Hf3Ti4CN6 in R3m was studied in TM (remark: doubtful: it includes the strain energy of another functional's geometry), where its E_form equals -1.7 eV/atom.
A 2D sheet of Cu2TeCl6 in R-3 (1 layer) was studied in rev-vdW-DF2, where its E_form equals -0.6 eV/atom.
La3Ni7Cu2 in C2/m was studied in DFT-r2SCAN, where its E_form equals -0.3 eV/atom.
Within PET-OMat-S (machine-learned potential), Ti6Co5Ir in Immm is found to have an E_form of -0.5 eV/atom.